First-principles data

Calculations on a Ga atom (bonded to 4 O; 3.10 Å from the defect) at an O vacancy (charge +2; the missing O was bonded to 1 In, 1 Ga and 1 Zn; nearest metals In at 1.7 Å, Zn at 2.1 Å, Zn at 3.0 Å, Ga at 3.1 Å and Ga at 3.4 Å) in amorphous InGaZnO4 with LAK on r2SCAN geometries (remark: such values missed their lab check; a learned potential made the glass; includes a lasting rearrangement of the glass) yield a nuclear quadrupole coupling constant C_Q of ⁷¹Ga of 28.7 MHz.